Computed values

Q: What does harmonic transition-state theory on RPBE//rev-vdW-DF2 give for the loss of one CH3CH(CH2)CH3 ligand from Al(CH3CH(CH2)CH3)2F* to form Al(CH3CH(CH2)CH3)F* and CH3CH(CH2)CH3* on aluminum-terminated Al3Ta(110)?
A: The base-10 logarithm of the forward reaction rate constant in s⁻¹ at 200 °C is 9.4, the base-10 logarithm of the forward reaction rate constant in s⁻¹ at 300 °C is 10.1, the base-10 logarithm of the forward reaction rate constant in s⁻¹ at 400 °C is 10.7, the base-10 logarithm of the per-site reverse rate constant in s⁻¹ at 300 °C and unit coverages is 8.9 and the log10 of the reactive sticking probability at 300 °C is -5.1.

Q: What does transition-state theory on rev-vdW-DF2//r2SCAN+rVV10 give for the etch step (*Si)(*SiH)2SiH + HCl(g) → (*Si)(*SiH)2SiCl + H2(g) (HCl replacing H) on Si(110):H (1 H per top Si) (1.25 nm² slab model) (remark: r2SCAN+rVV10 missed its lab check on barriers)?
A: The base-10 logarithm of the reaction rate in s⁻¹ per unoccupied site, starting from the gaseous reactant at 1 Torr and 25 °C is -15.7, the base-10 logarithm of the reaction rate in s⁻¹ per unoccupied site, starting from the gaseous reactant at 1 Torr and 250 °C is -7.4, the base-10 logarithm of the reaction rate in s⁻¹ per unoccupied site, starting from the gaseous reactant at 1 Torr and 600 °C is -2.9 and the log₁₀[k(25 °C)/s⁻¹] for reaction from the adsorbed complex is -8.9.

Task: estimate the transition-state theory on r2SCAN+rVV10 result for the etch step CCl4(g) → CCl3 (near the surface, with no covalent bond to it) + Cl (on 1 Hf), where the CCl3 is held as a cation (CCl4 breaking its C-Cl bond) on bare monoclinic HfO2(-111) (1.31 nm² cell) (remark: not checked against measurements; the saddle may be that of another motion).
Answer: log10 of the rate per vacant site in s⁻¹ for barrier crossing from the gas phase, 1 Torr and 250 °C -0.6, log10 of the rate per vacant site in s⁻¹ for barrier crossing from the gas phase, 1 Torr and 600 °C 0.5, log10 of the rate coefficient in s⁻¹ for crossing the activation barrier from the adsorbed state, 25 °C -4.2, log10 of the rate coefficient in s⁻¹ for crossing the activation barrier from the adsorbed state, 250 °C 3.1 and log10 of the rate coefficient in s⁻¹ for crossing the activation barrier from the adsorbed state, 600 °C 7.0

Task: estimate the PBEsol result for polar orthorhombic (Pca21) ZrO2 with Mn on 3.12% of the cation sites and compensating vacancies on 1.56% of the O sites (stress-free, one quasi-random Zr31MnO63 cell) (remark: not checked against measurements).
Answer: Hill-averaged bulk modulus 200 GPa and polycrystalline shear modulus in the Hill approximation 96 GPa

Q: What does scalar-relativistic r2SCAN give for a neutral Xe atom interacting with a neutral Lu atom in vacuum (spin treatment: unrestricted, state: lowest found)?
A: The net number of unpaired electrons at 1.1 Å is 1, the net number of unpaired electrons at 1.2 Å is 1, the net number of unpaired electrons at 1.3 Å is 1, the net number of unpaired electrons at 1.4 Å is 3, the net number of unpaired electrons at 1.5 Å is 3 and the net number of unpaired electrons at 1.6 Å is 1.

Task: estimate the harmonic transition-state theory on RPBE//rev-vdW-DF2 result for the reaction N(CH3)2* + H2O* → HN(CH3)2* + OH* on Mo(111).
Answer: log10(kf/s⁻¹) at 200 °C, per site at unit coverages 8.9, log10(kf/s⁻¹) at 300 °C, per site at unit coverages 9.4, log10(kf/s⁻¹) at 400 °C, per site at unit coverages 9.8 and base-10 logarithm of the per-site reverse rate constant in s⁻¹ at 300 °C and unit coverages 4.4

Task: estimate the r2SCAN+rVV10 result for polar orthorhombic ZrO2 with Ti substituting for 6.25% of the cations (zero stress, one Zr30Ti2O64 SQS supercell, coherent switching path through the t-phase) (remark: this method missed its lab check; real films switch at far lower fields).
Answer: intrinsic coercive field from the maximum slope of the switching path, forward 8.4 MV/cm and backward intrinsic coercive field (maximum-slope estimate from the switching path) 10.0 MV/cm

Q: What does LC-ωPBE-D3(BJ)/SMD//B3LYP-D4 give for the aqueous oxidation of the Ge-Si bond of Ge(OH)2F-SiH3 (a cluster model of SiGe) by HO2⁻ (3 further explicit waters, etchant at 1 mol/L, multistep oxidation) (remark: this method missed its lab check; no saddle was found, so a constrained structure stands in for it)?
A: The free energy of the Ge–O bond-forming transition state TS1 relative to the isolated reactants at 25 °C is 21.8 kJ/mol.